DFT results

crystal, space group, system, method, result
Nb3IrRu2, P4/mmm, -, PET-OMat-S (machine-learned potential), softest optical mode frequency at q = 0 (negative if unstable) 55.76 cm^-1
PdNiGe, P4/nmm, +1.5% uniaxial strain along [110], PBEsol, softest optical mode frequency at q = 0 (negative if unstable) 95.45 cm^-1
PtNi4Al5, P4/mmm, -, PET-OMat-S (machine-learned potential), softest optical mode frequency at q = 0 (negative if unstable) 62.15 cm^-1
Hg3MgSSe2Te, Cm, under biaxial strain of -1.2% in the (100) plane, PBEsol, softest optical mode frequency at q = 0 (negative if unstable) 22.12 cm^-1
rock-salt TaC, Fm-3m, "-1.5% (110) biaxial strain, out-of-plane dimension fixed", HSE06, softest optical mode frequency at q = 0 (negative if unstable) 589.4 cm^-1
rhombohedral BiBaO3, -, +0.8% uniaxial deformation along [0001], PET-OMat-S (machine-learned potential), softest optical mode frequency at q = 0 (negative if unstable) 44.64 cm^-1
ZnCdCa2Te4, I-4, -, PET-OMAD-S (machine-learned potential), softest optical mode frequency at q = 0 (negative if unstable) 38.38 cm^-1; lattice thermal conductivity (κxx + κyy + κzz)/3 at room temperature 0.606 W m-1 K-1; κ_lat ⊥ c at room temperature 0.655 W m-1 K-1; c-axis lattice thermal conductivity at room temperature 0.509 W m-1 K-1; mean κ_lat of the monoisotopic crystal at room temperature 0.608 W m-1 K-1
rhombohedral graphite (C), -, -, rVV10, softest optical mode frequency at q = 0 (negative if unstable) 860.2 cm^-1
MgSrC2O6, R-3, under biaxial strain of -1% in the (0001) plane, r2SCAN+D3(BJ), softest optical mode frequency at q = 0 (negative if unstable) 88.81 cm^-1; average electronic part of the relative permittivity 2.626; polarization-averaged long-wavelength refractive index 1.621; optical birefringence (extraordinary minus ordinary) -0.161
VAlO2, R-3m, -, LDA, softest optical mode frequency at q = 0 (negative if unstable) 174.7 cm^-1
Be2SSe, I-42d, under 10 GPa, PBEsol, softest optical mode frequency at q = 0 (negative if unstable) 152.7 cm^-1; lattice thermal conductivity (κxx + κyy + κzz)/3 at room temperature 83.01 W m-1 K-1; κ_lat ⊥ c at room temperature 82.71 W m-1 K-1; c-axis lattice thermal conductivity at room temperature 83.61 W m-1 K-1; mean κ_lat of the monoisotopic crystal at room temperature 109.4 W m-1 K-1
CsCl-type AlRh, -, "-3% (110) biaxial strain, out-of-plane dimension fixed", HSE06, softest optical mode frequency at q = 0 (negative if unstable) 300.6 cm^-1